Computed values

Within transition-state theory on HSE06-D3(BJ)//r2SCAN+rVV10, the reaction Ru(C6H6)(chd) → Ru(C6H6)* + chd (with further changes of bonds; Ru(C6H6)(chd) = (benzene)(1,3-cyclohexadiene)ruthenium) on non-crystalline SiO2 with 4.1 surface OH groups per square nanometer (A = 1.45 nm², P = 10 Pa) (remark: r2SCAN+rVV10 missed its lab check on sticking probabilities; a lower path may exist; one patch of a glass that a learned potential made; other bonds change too; the products lie above the transition state; the slab has a lower form) is found to have an Arrhenius activation energy for reaction from the adsorbed state (250 °C) of 1.74 eV, a log10(k/s⁻¹) from the adsorbed state at 250 °C of -4.0 and a base-10 logarithm of the reactive sticking coefficient, 250 °C of -11.7.